{"compound": "clean (110) surface of InAs", "system": "F atom (bonded to In of the surface) of the adsorbed product of the step WF6 → WF5* + F*, at a coverage of 0.64/nm²", "method": "r2SCAN on r2SCAN+rVV10 geometries", "remark": "the product may have lower forms", "ground-state q_Bader(F) [e]": -0.74, "Q_Bader of F (final state, incl. core-hole charge) [e]": 0.00, "extra electrons in the adsorbate's Bader volumes with the core hole relative to the ground state (overestimate of charge transfer)": 0.18}
{"compound": "a-InGaZnO (In:Ga:Zn = 2:1:3)", "system": "Zn atom (bonded to 4 O; 3.17 Å from the defect) at an O vacancy (charge 0; the missing O was bonded to 1 In and 3 Zn; nearest metals In at 1.4 Å, Zn at 1.9 Å, Zn at 2.0 Å, Zn at 2.2 Å and Zn at 3.2 Å)", "method": "r²SCAN", "remark": "such values missed their lab check; a learned potential made the glass", "⁶⁷Zn quadrupolar coupling constant C_Q [MHz]": 16.3, "EFG tensor asymmetry": 0.40}
{"compound": "an extra He atom in amorphous W2N", "system": "in one cell, at the most stable site, with nearby atoms N 2.14, N 2.26, N 2.38, N 2.45, W 2.57, W 2.82, W 2.85, W 2.86, W 2.95, W 3.23, W 3.23, W 3.27 Å away, without zero-point energy", "method": "r²SCAN", "remark": "not checked against measurements; a cell of the glass isn't fully settled; a learned potential made the glass", "E_sol per atom at the most stable site, He gas reference [eV]": 0.92}
{"compound": "α-cristobalite SiO2(101) slab with 4.9 single Si–OH groups per square nanometer of surface", "system": "reaction Y-O-H* + Ti(OMe)4 → Y-O-Ti(OMe)3* + MeOH (next cycle's ligand exchange; following O-H* + YCp3 → O-Y(C5H5)2* + CpH and then O-Y(C5H5)2* + H2O → O-Y(C5H5)(OH)* + CpH and then O-Y(C5H5)(OH)* + H2O → O-Y(OH)2* + CpH; the grafted Y is bonded to three O and one OH of the surface), 1.63 nm² surface cell", "method": "rev-vdW-DF2//r2SCAN+rVV10", "remark": "not checked against measurements; a surface group had already gained or lost an atom, unlike in the equation; the reference surface relaxed to a lower form; the starting fragment isn't quite the equation's", "binding energy of the reactant to the surface (negative if bound) [eV]": -2.11, "reaction energy with reactants and products at infinite separation [eV]": -0.96, "energy of the separated products relative to the separated reactants for the best site identified [eV]": -1.05, "energy change on going from infinitely separated reactants to surface-bound products, before any desorb [eV]": -1.46, "energy change on desorption of the product molecule (adsorbed → gas) [eV]": 0.50}
{"compound": "MoCl5 on free-standing single-layer h-BN", "system": "undissociated, 0.74 molecules/nm²", "method": "RPBE-D3//r2SCAN+rVV10", "remark": "not checked against measurements", "E_slab+ads − E_slab − E_ads,free [eV]": -0.47}
{"compound": "Si(100)-(2×1), with one H on each dimer atom", "system": "etch step (*Si)SiBr3 + Br(g) → *Si• + SiBr4(g) (Br• breaking the last Si-Si back bond; once the site has reacted with 2 HBr), 1.18 nm² cell", "method": "RPBE//r2SCAN+rVV10", "remark": "not checked against measurements; without the halogen atom's spin-orbit coupling", "adsorption energy E_ads prior to reaction, with negative values for exothermic adsorption [eV]": -0.25, "ΔE (separated reactants → separated products) [eV]": -2.59}
{"compound": "gaseous LaCl2(NiPr2)", "system": "name: dichloro(diisopropylamido)lanthanum", "method": "binary-encounter-Bethe (BEB) theory on Hartree-Fock orbitals with an ωB97M-V threshold", "remark": "not checked against measurements", "rate coefficient for ionization by electron impact (Maxwell–Boltzmann distribution, k_BT_e = 2 eV) [m³/s]": 8e-16, "rate coefficient for ionization by electron impact (Maxwell–Boltzmann distribution, k_BT_e = 3 eV) [m³/s]": 5.9e-15, "rate coefficient for ionization by electron impact (Maxwell–Boltzmann distribution, k_BT_e = 5 eV) [m³/s]": 3.8e-14, "rate coefficient for ionization by electron impact (Maxwell–Boltzmann distribution, k_BT_e = 10 eV) [m³/s]": 2e-13}
{"compound": "amorphous In-Ga mixed oxide with a molar In-to-Ga ratio of 1:1", "system": "Ga atom (bonded to 5 O; to 4 O without the defect; 3.71 Å from the defect) at an O vacancy with one H 2.4 Å away (charge -1; as H on metal; the missing O was bonded to 1 In and 2 Ga; the metals nearest to the vacant site are Ga at 1.3 Å, In at 1.9 Å, Ga at 2.2 Å, Ga at 3.6 Å and In at 3.6 Å)", "method": "LAK on r2SCAN geometries", "remark": "such values missed their lab check; a learned potential made the glass; metals trap two of the electrons, and in HSE06 such forms are almost never as stable as charge +1", "C_Q(⁷¹Ga) [MHz]": -13.5}
{"compound": "vitreous InGaZnO4", "system": "reaction In-O + H2 → In-H + H-O of one molecule with one In-O bond, avg. over 3 typical bond sites", "method": "PBE0-D3(BJ) on r2SCAN+rVV10 geometries", "remark": "barely checked against measurements; a learned potential made the glass; probably about 0.2 eV too low, to judge by coupled cluster on molecules; the search is unsure in glasses with a metal; reducing the cations instead may be far more favourable", "saddle-point energy (isolated molecule + pristine glass taken as zero) [eV]": 1.61}
{"compound": "amorphous In-Zn mixed oxide with a molar In-to-Zn ratio of 2:1", "system": "O atom (bonded to 3 In and 1 Zn at 2.02 to 2.38 Å), pristine, quenched model 7", "method": "r²SCAN", "remark": "such values missed their lab check; a learned potential made the glass", "NQCC C_Q for ¹⁷O [MHz]": 4.23, "EFG tensor asymmetry": 0.09}
{"compound": "wurtzite AlN", "space_group": "P6_3mc, No. 186", "system": "defect pair of a vacant nitrogen site and silicon on the aluminum site (Va_N–Si_Al), charge -3, spin 1/2, about Cs symmetry, nucleus: Al with 3 N at 1.91 to 1.93 Å and 1 Si at 2.35 Å, 2.35 Å from the atom with the most spin", "method": "r2SCAN on HSE06 geometries", "²⁷Al quadrupolar coupling constant [MHz]": -6.21, "net unpaired spin inside the atomic Voronoi polyhedron [electrons]": 0.024}
{"compound": "GaAs", "space_group": "F-43m, No. 216", "system": "ordered alloy with tin at a site fraction x = 1/8 on the gallium sublattice, neutral Ga7SnAs8 supercell, space group F-43m, uniaxial tension along [111], all other stress components relaxed", "method": "r²SCAN", "volumetric strain at a tensile strain of 15% [%]": 9.7, "volumetric strain at a tensile strain of 16.4% [%]": 11.0, "volumetric strain at a tensile strain of 17.5% [%]": 11.9, "volumetric strain at a tensile strain of 18.1% [%]": 12.5, "volumetric strain at a tensile strain of 18.8% [%]": 13.1, "volumetric strain at a tensile strain of 20% [%]": 14.2}
{"compound": "splitting of adsorbed SiCl2I2 into adsorbed SiClI2 and one chlorine adatom on the silicon-terminated (210) face of HfSi (axis lengths b < c < a)", "method": "harmonic transition-state theory on RPBE//rev-vdW-DF2", "remark": "it probably has a faster way to split", "300 °C reverse rate constant per site at unit coverages, log10(k/s⁻¹)": -0.1, "base-10 logarithm of the reactive sticking coefficient at 300 °C": 0.0}
{"compound": "LaCl3 (10-10) surface", "system": "reaction La* + 3 Cl* + HBr(g) → La vacancy + LaCl2Br(g) + HCl(g) at a top La atom (originally bonded to 8 Cl), surface unit cell of 1.96 nm²", "method": "RPBE//r2SCAN+rVV10", "remark": "r2SCAN+rVV10 missed its lab check on which materials etch", "overall reaction energy, normalized per atom removed [eV]": 2.16}
{"compound": "cubic SiC", "space_group": "F-43m, No. 216", "system": "under uniaxial tension along [210], all other stress components relaxed", "method": "RPBE", "tensile stress (true) at 1% extension [GPa]": 3.85, "tensile stress (true) at 2.5% extension [GPa]": 9.52, "tensile stress (true) at 5% extension [GPa]": 18.5, "tensile stress (true) at 7.5% extension [GPa]": 26.7, "tensile stress (true) at 10% extension [GPa]": 34.0, "tensile stress (true) at 12.5% extension [GPa]": 40.2}
{"compound": "cubic Cr3Si", "space_group": "Pm-3n, No. 223", "system": "site-exchange disorder, chemical long-range order 0.75 (1 ordered, 0 random), spin-polarized from a ferromagnetic start", "method": "LDA on PBEsol geometries", "DOS at EF [states/(eV atom)]": 0.80, "E − E_perfect per atom [eV atom⁻¹]": 0.131}
{"compound": "a-InGaZnO (In:Ga:Zn = 1:1:2)", "system": "O atom (bonded to 2 In and 1 Ga; 3.00 Å from the defect) at an O vacancy (charge 0; the missing O was bonded to 2 In and 2 Zn; nearest metals Zn at 1.6 Å, In at 1.9 Å, In at 2.4 Å, Zn at 2.6 Å and Ga at 3.3 Å)", "method": "r²SCAN", "remark": "not checked against measurements; a learned potential made the glass; with the core hole its sign may differ", "initial-state O 1s binding energy relative to the average for oxygen in the defect-free film [eV]": -0.37, "O 1s binding energy shift in the initial-state approximation, relative to the same atom without the defect [eV]": -0.16}
{"compound": "atomic I adsorbed on Si-terminated tetragonal WSi2(112) precovered with 4.8 CH3 per nm²", "system": "1.24 nm² cell", "method": "r2SCAN+rVV10//rev-vdW-DF2", "remark": "the same calculation in rev-vdW-DF2 missed its lab check on clean surfaces; the surface itself rearranges", "chemisorption or physisorption energy (negative if bound) [eV]": -1.77, "shift in adsorption energy vs. the clean surface (positive if weaker) [eV]": 1.07}
{"compound": "reaction Ni(CH3N(CH3)CH2CHN(CH3)CH3)Cl2* → NiCl2* + CH3N(CH3)CH2CHN(CH3)CH3* on Ni/Si-terminated NiSi(010) (axes b < a < c)", "method": "harmonic transition-state theory on RPBE//rev-vdW-DF2", "remark": "may include a sideways shift of the top layer, which this method favours; further bonds break past the saddle", "log10 of the forward rate constant in s⁻¹ at 200 °C": 13.0, "log10 of the forward rate constant in s⁻¹ at 300 °C": 13.1, "log10 of the forward rate constant in s⁻¹ at 400 °C": 13.1, "300 °C reverse rate constant per site at unit coverages, log10(k/s⁻¹)": 4.6}
{"compound": "zinc-blende InP", "system": "defect pair of hydrogen at an interstitial site and phosphorus on the indium site (H_i–P_In), charge +1, C3v symmetry, local vibrational mode: the 4th highest of 9 found about its light atoms", "method": "r²SCAN", "remark": "further local modes may be missing", "proportion of the vibrational mode's kinetic energy localised on the phosphorus of the defect": 0.33, "fraction of the mode's kinetic energy on one P atom 2.27 Å from the defect P (largest among 3 such atoms)": 0.21, "E_kin(atom)/E_kin(mode) for P at 2.27 Å from the defect P (rank 2 of 3 such atoms, largest share first)": 0.20, "fraction of the mode's kinetic energy on one P atom 2.27 Å from the defect P (3rd largest among 3 such atoms)": 0.19, "angle between ⟨111⟩ and the displacement of the defect P atom [degrees]": 3}
{"compound": "reaction Al(dmap)Cl* → Al(dmap)* + Cl* on Al/Cu-terminated η2-CuAl(001) (axes b < c < a)", "system": "dmap: 1-dimethylamino-2-propoxide", "method": "optB88-vdW//rev-vdW-DF2", "remark": "this method puts whole depositions too far uphill", "reaction energy E_rxn, non-interacting separate adsorbates [eV]": 0.16}
{"compound": "the aqueous cleavage of the Si-O bond of Si(CF3)(OH)2-OSiH3 (a cluster model of a low-k film or a silane's monolayer) by acid hydrolysis with H3O⁺", "system": "3 further explicit waters, etchant at 1 mol/L, an alternative to the lowest path found, associative path", "method": "r2SCAN-D4/SMD//B3LYP-D4", "remark": "this method missed its lab check; probably too high, as the hydronium must stay beside the bond", "Gibbs energy of activation at 25 °C taken as the largest increase from the reactants or any preceding minimum [kJ/mol]": 80.9}
{"compound": "amorphous In-Zn oxide (In:Zn = 1:2)", "system": "O atom (bonded to 2 In and 2 Zn; 2.98 Å from the defect) at interstitial H (charge -1; as H on metal; nearest metals In at 1.9 Å, Zn at 2.0 Å, In at 2.2 Å, In at 3.2 Å and In at 3.2 Å)", "method": "HSE06 on r2SCAN geometries", "remark": "such values missed their lab check; a learned potential made the glass; usually not the lowest form at this charge", "NQCC C_Q for ¹⁷O [MHz]": 2.14}
{"compound": "the reaction CH2C(C)CH* → CH2CC* + CH* on Al-terminated D023-ZrAl3(110)", "method": "harmonic transition-state theory on RPBE//rev-vdW-DF2", "log10 of the forward rate constant in s⁻¹ at 200 °C": -2.1, "log10 of the forward rate constant in s⁻¹ at 300 °C": 0.7, "log10 of the forward rate constant in s⁻¹ at 400 °C": 2.7, "300 °C reverse rate constant per site at unit coverages, log10(k/s⁻¹)": 3.6}
{"compound": "individual Pd atom on the (100) surface of Ir", "method": "transition-state theory on r2SCAN+rVV10", "remark": "this method missed its lab check on barriers", "adatom hop rate per path along the easy diffusion direction at 25 °C [s⁻¹]": 0.0045, "adatom hop rate per path along the easy diffusion direction at 100 °C [s⁻¹]": 4.3, "adatom hop rate per path along the easy diffusion direction at 250 °C [s⁻¹]": 10000, "adatom hop rate per path along the easy diffusion direction at 400 °C [s⁻¹]": 790000}
{"compound": "W replacing Si at the Si-terminated 3C-SiC(111)/C54 TiSi2(001) coincidence interface", "system": "area per solute 0.59 nm², commensurate at 3:7 surface cells, twist angle of 10.7°, in-plane strains of 1.6% and 1% in SiC, lattice axes labelled a < b < c", "method": "GGA-PBEsol", "remark": "the same calculation in r2SCAN missed its lab check; an idealized interface, with no sites tried inside the SiC", "Rice-Wang change in cleavage work per impurity atom (negative when embrittling), impurity left on the TiSi2 side of the cleaved interface [eV]": 0.72}
{"compound": "amorphous Ga-Zn mixed oxide with a molar Ga-to-Zn ratio of 1:1", "system": "Ga atom (with a share of the trapped electrons; neighbours O at 1.94, 1.95, 2.03 and 2.05 Å; nearest metal Ga at 2.47 Å; 2.64 Å from the defect) at interstitial H (charge -1; as a hydroxyl; nearest metals Zn at 2.4 Å, Zn at 2.5 Å, Ga at 2.6 Å, Zn at 2.7 Å and Ga at 2.9 Å)", "method": "r²SCAN", "remark": "a learned potential made the glass; metals trap two of the electrons", "Δns in the atomic sphere relative to the same atom without the defect": 0.06}
{"compound": "O3* → O2* + O* on Ru(10-15) precovered with 8.9 O/nm²", "system": "1.35 nm² surface supercell", "method": "harmonic transition-state theory on r2SCAN+rVV10//rev-vdW-DF2", "remark": "the same calculation in rev-vdW-DF2 missed its lab check on clean surfaces' barriers; an adsorbed state may be short-lived; it may split as it lands; the layer rearranges into a higher form than its reference, and a lower one may exist; the search may have missed a lower arrangement of the layer; the barrier may be far too high, as the top wasn't joined to the reactant; no saddle, as the path falls straight to the products", "log10 of the forward rate constant in s⁻¹ at 200 °C": 8.8, "log10 of the forward rate constant in s⁻¹ at 300 °C": 9.6, "log10 of the forward rate constant in s⁻¹ at 400 °C": 10.1}
{"compound": "gaseous PdCpH", "system": "name: (cyclopentadienyl)hydridopalladium", "method": "ωB97M-V//ωB97X-D3(BJ)", "remark": "not checked against measurements", "ionisation energy (vertical) [eV]": 7.66, "AIE (cation rearranges) [eV]": 6.32, "vertical electron affinity (VEA) [eV]": 0.99, "EA_ad [eV]": 1.58}
{"compound": "metal-ferroelectric-metal stack of (001)-oriented Pca2_1 HfO2 and Ni-terminated NiSi2(001) at zero bias", "system": "ferroelectric: 8 cation layers, single domain, electrodes: fluorite-type NiSi2 strained to the ferroelectric, interfaces: abrupt, polarization reference: cubic fluorite", "method": "LDA on r2SCAN+rVV10 geometries", "remark": "the same calculation in r2SCAN+rVV10 missed its lab check; the electrode is strained by up to 6.7%; includes any change in the interface's bonding", "change in electron barrier height on polarisation reversal (pointing away from the electrode minus towards it) [eV]": -0.50}
{"compound": "zircon (ZrSiO4)", "system": "defect pair of hydrogen at an interstitial site and phosphorus on the silicon site (H_i–P_Si), defect charge 0, Cs point symmetry", "method": "HSE06 at r2SCAN's lattice", "P–H bond length at the defect [angstrom]": 1.389}
{"compound": "m-HfO2(001) on a-SiO2", "system": "Hf atom (bonded to 5 O at 1.92 to 2.18 Å; 2.2 Å from the defect's centre; 1.2 Å into the monoclinic HfO2 from the interface) at an O vacancy (charge +2; 0.7 Å into the monoclinic HfO2 from the interface) in a stack", "method": "r2SCAN ΔSCF on HSE06 geometries", "remark": "atoms' shifts narrowly missed their lab check; one small model of the interface; the frozen core made Hf's shifts 21% too large in test molecules", "Hf 4f core-level shift (CLS) referenced to the same atom in the defect-free cell [eV]": 1.28}